DFT results

Formula, Space group, Method, Result
La₂NbSiN₅, "Cc, no. 9", G0W0 with the Wannier-Mott model (from r2SCAN), lowest direct excitonic transition energy from G₀W₀ and the Bethe–Salpeter equation 1.43 eV
AgNiF₃, "Imm2, no. 44", r2SCAN+U, heat of formation -1.85 eV atom⁻¹
Cs₄CoSe₂I₂, "Immm, no. 71", r2SCAN+rVV10, largest local moment 2.16 Bohr magnetons; spontaneous magnetization 0.00 T; ferromagnetic stabilization energy relative to the lowest competing magnetic order -121 meV per magnetic atom
YSc₂NbN₄, "I4/mmm, no. 139", r2SCAN meta-GGA, B0 227 GPa
KEuMn₂O₆, "P4/mmm, no. 123", r2SCAN meta-GGA, mean atomic volume 10.7 Å³/atom
ordered USe₀.₅S₀.₅, "R-3m, no. 166", r2SCAN meta-GGA, largest local moment 2.47 Bohr magnetons; spontaneous magnetization 0.00 T; abs((N_↑ − N_↓)/(N_↑ + N_↓)) at EF 0.0 %; ferromagnetic stabilization energy relative to the lowest competing magnetic order -11 meV per magnetic atom
Ca₄NH₅, "Immm, no. 71", G₀W₀@r2SCAN, "lowest direct Eg^QP (G0W0 from r2SCAN) 3.07 eV; energy difference between the lowest direct and fundamental quasiparticle gaps (G₀W₀, r²SCAN starting point) 0.03 eV"
KCuH₂, "C2/c, no. 15", r2SCAN meta-GGA, mean atomic volume 15.8 Å³/atom
La₄Mn₃O₁₂, "Im-3m, no. 229", r2SCAN meta-GGA, magnetization M 0.00 μB per atom
CdP8Te, P2, r2SCAN+rVV10, crystal density 3.40 g/cm^3; signed distance to the hull of all other phases (positive above) 33 meV atom⁻¹; cohesive energy per atom 3.29 eV atom⁻¹
La4B7C9, Pmm2, DFT (PBE), magnetization M 0.00 μB per atom
Cs₃Cu₆O₈, "P2/m, no. 10", r2SCAN meta-GGA, magnetization M 0.00 μB per atom
KNiMoF₆, "F-43m, no. 216", r2SCAN meta-GGA, mean atomic volume 14.7 Å³/atom
calcium scandate, "Cmcm, no. 63", DFT (PBE), calculated band-gap energy 2.83 eV
Rb₂La₄O₇, "R3m, no. 160", r2SCAN meta-GGA, mean atomic volume 18.9 Å³/atom
BaTcO₃, "Pm-3m, no. 221", HSE06 hybrid DFT, magnetization M 0.00 μB per atom
CrV₂O₅, "Cc, no. 9", r2SCAN+U, crystal density 4.78 g/cm^3
SrYCuS3, Cmcm, HSE06 hybrid DFT, heat of formation -1.90 eV atom⁻¹
antiperovskite Mn₃AgN, -, DFT (PBE), heat of formation -0.08 eV atom⁻¹
La₄Rh₃Te₄, "Imm2, no. 44", DFT (PBE), mean atomic volume 26.8 Å³/atom
TmHf₅NiTe₂, "Amm2, no. 38", r2SCAN meta-GGA, heat of formation -0.57 eV atom⁻¹
K₂AsH, "Cmcm, no. 63", HSE06 hybrid DFT, calculated band-gap energy 1.89 eV
Sr₂Ir₃Zn₁₄, "R-3m, no. 166", r2SCAN meta-GGA, heat of formation -0.31 eV atom⁻¹
Mg₃TeSeS, "P2₁, no. 4", HSE06 hybrid DFT, calculated minimum direct band gap 3.60 eV